At the MACE-MPA-0 (machine-learned potential) level, O substituting for N in w-BN in P63mc (1 in 18) shows a ΔE_sub of -0.56 eV.
According to WC, monoclinic MgMnS₂ in No. 8 (remark: not the ground state; doubtful: it includes the strain energy of another functional's geometry) has a heat of formation of -0.87 eV/atom.
According to DFT-PBE, a (0001)-oriented film of Mn₃Sn (~8 Å thick, outermost Mn replaced by Fe) has a density of states N(E) averaged over approximately EF ± 0.2 eV of 0.923 states/eV per atom, a spin polarisation near the Fermi level of 8.16 % and a maximum site-projected spin moment of 2.091 Bohr magnetons.
According to PBE0@PBE, the (010) orthorhombic CaZnF₄ surface in No. 65 (thickness t = 14.1 Å) has a conduction band minimum below the vacuum level of 2.60 eV.
At the PBE+D3(BJ) level, a tungsten atom occupying a molybdenum lattice site (next to 6 Te) in hexagonal MoSeTe in No. 187 (1-in-8 replacement) shows a computed max. energy gap near EF of 0.614 eV and a computed ε(lowest unoccupied) − ε(highest occupied) of 0.614 eV.
At the DFT-PBE level, Ti2FeCo2Ga in Cmcm shows an average distance between Co and its 12 nearest neighbours of 2.610 angstrom.
At the WC level, the (100) orthorhombic ordered Sn₀.₅Ge₀.₅O₂ surface in No. 65 (thickness t = 6.5 Å) shows a valence band maximum below the vacuum level of 8.03 eV.
At the HSE06@PBE level, a neutral cadmium-on-zinc antisite in cubic ordered Cd₀.₇₅Zn₀.₂₅Te in No. 215 (32 atoms per supercell) shows a computed max. energy gap near EF of 1.556 eV and a computed ε(lowest unoccupied) − ε(highest occupied) of 1.556 eV.